Calculated properties

Formula  Space group  System  Theory  Remark  Defect formation enthalpy ΔHf [eV]
tetragonal SrTaIr  P4/nmm  neutral iridium vacancy defect (Vac_Ir), 24-atom cell, from the pure elements  PET-OMat-S (machine-learned potential)  -  4.1
Sn3GeSi12  Cm  neutral Sn vacancy (next to 3 Si and 1 Sn), 32-atom cell, from the pure elements  HSE06  doubtful: it includes the strain energy of another functional's geometry  0.8
CaLa2Pd2  P4/mbm  neutral Ca interstitial, 30-atom cell, from the pure elements  PET-OMAD-S (machine-learned potential)  -  1.9
Ba3SiO  Imma  neutral Si vacancy, 30-atom cell, from the pure elements  PBEsol  doubtful  2.0
monoclinic Y4SnPTe2  P2/m  neutral tin vacancy defect (Vac_Sn), 32-atom cell, from the pure elements  HSE06  doubtful: it includes the strain energy of another functional's geometry  2.5
hexagonal Hf4SnC2Bi  P-6m2  neutral bismuth antisite on the hafnium site (Bi_Hf) (site 1 of 2), 32-atom cell, from the pure elements  MS-B86bl  doubtful: it includes the strain energy of another functional's geometry  4.8
trigonal Ba2LaFe3O9  P-3m1  neutral iron vacancy defect (Vac_Fe) (site 1 of 2), 45-atom cell, from the pure elements  HSE06  doubtful: it includes the strain energy of another functional's geometry  5.9
tetragonal ordered Ge0.3Si0.7  I-4m2  neutral silicon vacancy defect (Vac_Si) (site 1 of 4), 50-atom cell, Si-rich  r2SCAN  -  4.2
Au5AgSb  P4/mmm  neutral Au vacancy (10-fold site), 28-atom cell, from the pure elements  LDA  doubtful: it includes the strain energy of another functional's geometry  1.0
tetragonal Sr2Pd4CuGe3  P-4m2  neutral palladium vacancy defect (Vac_Pd) (site 2 of 3), 30-atom cell, from the pure elements  r2SCAN  -  1.6
hexagonal Ca3SiO5 (tricalcium silicate)  P6_3mc  neutral silicon vacancy defect (Vac_Si), 36-atom cell, from the pure elements  r2SCAN  doubtful: the cell isn't fully relaxed  14.6
tetragonal CrPt  P4/mmm  neutral chromium antisite on the platinum site (Cr_Pt), 32-atom cell, Cr-rich  PBEsol  not the ground state; doubtful: the cells may be in different spin or electronic states, so their differences needn't come from the stated change  0.1
tetragonal ZrTa2Ir9  P4/mmm  neutral tantalum vacancy defect (Vac_Ta), 24-atom cell, from the pure elements  PET-OMat-S (machine-learned potential)  -  5.3
monoclinic ZrNbTi6Si8  P2/m  neutral titanium vacancy defect (Vac_Ti) (site 3 of 4), 32-atom cell, from the pure elements  HSE06  doubtful: it includes the strain energy of another functional's geometry  1.9
monoclinic InSeS  P2_1/c  neutral selenium vacancy defect (Vac_Se), 24-atom cell, from the pure elements  AM05  doubtful: it includes the strain energy of another functional's geometry  1.0
NbWCrMn  F-43m  neutral Mn vacancy, 32-atom cell, from the pure elements  MACE-MPA-0 (machine-learned potential)  -  2.7